Calculated properties

formula & symmetry & system & theory & remark & result & expt. \\
\hline
Na2ZnGeO4 & Pc & - & DFT-r2SCAN & - & formation energy -1.89 eV/atom & - \\
monoclinic Hf$_9$Li$_3$N$_{11}$(001) slab & P2/m, No. 10 & slab: large & RPBE & - & RPBE E$_{ad}$(CO) -0.36 eV & - \\
LaAc3O6 & P-3m1 & - & DFT-HSE06 & - & net spin moment 0.00 Bohr magnetons per atom & - \\
face-centered tetragonal In(001) slab & - & - & DFT-r2SCAN & - & work function φ 3.96 eV & In (tetragonal, In type, I4/mmm): work function = 4.08 eV \\
tetragonal ZnBi$_2$O$_6$ & P4$_2$/mnm, No. 136 & - & DFT-r2SCAN & - & formation energy -1.05 eV/atom & - \\
cubic In$_4$CdHgSe$_8$ & F$\bar{4}$3m, No. 216 & - & r2SCAN+rVV10 & - & calculated energy band gap 0.29 eV & - \\
tetragonal GeW$_2$O$_6$ & P4$_2$/mnm, No. 136 & - & DFT-r2SCAN & - & crystal density 9.40 g/cm^3; cohesive energy (E$_{coh}$) 6.07 eV/atom; D(E$_F$) 0.077 per eV per atom & - \\
monoclinic NbCr$_2$InTl$_2$Se$_8$ & C2/m, No. 12 & - & DFT-r2SCAN & - & crystal density 5.83 g/cm^3; cohesive energy (E$_{coh}$) 3.60 eV/atom & - \\
monoclinic PtGe$_2$Se$_6$ & C2/m, No. 12 & - & r2SCAN+D4 & - & volume per atom 22.9 Å3/atom & - \\
rhombohedral Ga$_5$Li$_3$N$_6$(11$\bar{2}$0) slab & R3m, No. 160 & - & DFT-r2SCAN & - & surface energy 1.82 J/m² & - \\
triclinic Ba$_3$PdV$_4$P$_8$O$_{32}$ & P1, No. 1 & - & r2SCAN+U & - & shear modulus 38 GPa; E 94 GPa & - \\
TlFe(CO3)(SeO3) & R3 & (0001) surface & r2SCAN+U+rVV10 & may be polar & surface energy 0.43 J/m² & - \\